Calculated properties

Within ωB97X-D3(BJ), the product complex of the gas-phase reaction RuCp2 + SiH(NH2)3 → RuHCp + Si(NH2)3(cyclo[CHCHCHCHCH]) (singlet; second reactant: a molecular model of a hydride on nitride; surface modeled: silicon nitride) is found to have a Ru-C distance (bond that the reaction breaks) of 2.12 Å, a Ru-C Mayer bond order (bond that the reaction breaks) of 2.45, a Si-H distance (bond that the reaction breaks) of 2.59 Å, a Si-H Mayer bond order (bond that the reaction breaks) of 0.00, a Ru-H distance (bond that the reaction forms) of 1.57 Å and a Ru-H Mayer bond order (bond that the reaction forms) of 0.77. the transition state of the gas-phase protolysis Ru(C2H5)Cp(CO)2 + HCOOH → Ru(HCOO)Cp(CO)2 + C2H6 (step 1 of 2 on the singlet surface) was studied in ωB97X-D3(BJ), where its Ru-C distance (bond that the reaction breaks) equals 2.34 Å, its Ru-C Mayer bond order (bond that the reaction breaks) equals 0.54, its H-O distance (bond that the reaction breaks) equals 1.52 Å, its H-O Mayer bond order (bond that the reaction breaks) equals 0.26, its Ru-O distance (bond that the reaction forms) equals 3.07 Å and its Ru-O Mayer bond order (bond that the reaction forms) equals 0.04. Within ωB97X-D3(BJ), the gas-phase reaction Ru(C2H5)Cp(CO)2 + cyclo[CH2SiH2CH2SiH2] → Ru(CH2SiH2CH2SiH2CH2CH3)Cp(CO)2 (second reactant: a molecular model of a carbosilane ring of two Si; surface modeled: a low-k organosilicate) is found to have a Ru-C distance (broken bond, in the product) of 5.91 Å, a Ru-C Mayer bond order (broken bond, in the product) of 0.00, a Ru-C distance (new bond in the product) of 2.14 Å, a Ru-C Mayer bond order (new bond in the product) of 0.86, a Si-C distance (new bond in the product) of 1.87 Å and a Si-C Mayer bond order (new bond in the product) of 1.06. the transition state of the gas-phase protolysis Ru(EtCp)(dmpd) + CH3OH → Ru(CH3O)(dmpd) + EtCpH (singlet path; EtCpH: 1-ethylcyclopentadiene, dmpd: 2,4-dimethylpentadienyl) was studied in ωB97X-D3(BJ), where its Ru-C distance (breaking bond) equals 2.25 Å, its Ru-C Mayer bond order (breaking bond) equals 1.18, its H-O distance (breaking bond) equals 1.29 Å, its H-O Mayer bond order (breaking bond) equals 0.34, its Ru-O distance (forming bond) equals 2.04 Å and its Ru-O Mayer bond order (forming bond) equals 0.43. gaseous Ru(allyl)I (name: (allyl)iodoruthenium) was studied in ωB97X-D3(BJ), where its Ru-C distance (center to ligand) equals 2.103 Å, its Ru-I distance equals 2.576 Å and its I-Ru-allyl angle equals 169 degrees.